crystal & space group & theory & result \\
\hline
monoclinic BaBiAs & #11 & r2SCAN+rVV10 & plasma frequency 3.19 eV; Fermi velocity vF (rms) 5.94 ×10⁵ m/s; ρ0λ product 33.9 ×10⁻¹⁶ Ω m²; minimum plasma energy ħω_p 0.83 eV; largest intraband plasma frequency 4.53 eV; ρλ product along the best axis 19.3 ×10⁻¹⁶ Ω m² \\
monoclinic Cu6TeSe2 & #15 & r2SCAN & energy above hull (E_hull) 87 meV per atom; atomisation energy per atom 3.45 eV atom⁻¹; crystal density 7.03 g/cc; ΔHf (incl. SOC) -0.041 eV atom⁻¹ \\